DFT results

Q: What does LDA give for ordered Mg0.8Zn0.2O [Immm]?
A: The bulk modulus is 182 GPa.

Q: What does PBEsol give for ordered PdSbTe0.5Se0.5 [P2_1]?
A: The atomic volume is 22.1 A^3/atom.

Q: What does PBEsol+D3 give for a (1 1 0)-oriented LiBO2 surface [I-42d] (6.0 Å film)?
A: The ionization potential is 6.30 eV.

Q: What does HSE06 give for a (1 0 0)-oriented CuBiSeO surface [P4/nmm] (7.7 Å film)?
A: The electron affinity χ is 3.37 eV.

Q: What does HSE06@PBE give for SrCaGe [Pnma]?
A: The theoretical direct band gap is 0.880 eV.

Task: estimate the HSE06+D3(BJ) result for O-site N in 2H-GaAgO2 (6.25% N).
Answer: theoretical maximum gap around the Fermi energy 1.516 eV and theoretical energy of the lowest unoccupied state relative to the highest occupied state 0.000 eV
In experiments on undoped GaAgO2 (α, R-3m), the band gap is 2.4 eV.

Task: estimate the PBEsol result for PtIrGe2 [Pmn2_1].
Answer: atomic volume 16.0 A^3/atom

Q: What does HSE06@PBE give for the (110) surface of 3C-SiC [F-43m] (4.6 Å film, hydrogen-capped)?
A: The electron affinity χ is 2.14 eV.

Task: estimate the PBEsol result for a (1 0 0)-oriented MgSiO3 surface [C2/m] (15.5 Å film).
Answer: mean nearest-neighbor separation 1.775 angstrom, distance between the top and bottom atomic planes of the slab 14.41 angstrom and shortest nearest-neighbor distance 1.624 angstrom

Q: What does LDA give for the (11-20) surface of MgZn2Se3 [P3m1] (4.1 Å film) (remark: doubtful: it includes the strain energy of another functional's geometry)?
A: The γ_surf is 0.45 J/m2.

Q: What does PBEsol give for the (11-20) surface of SnGe3 [R3m] (6.3 Å film, hydrogen-capped)?
A: The electron affinity χ is 3.61 eV.

Task: estimate the BLYP result for a (11-20)-oriented MoHfN2 surface [P-6m2] (8.9 Å film).
Answer: D(E) averaged from about 0.2 eV below to about 0.2 eV above EF 0.635 states/eV per atom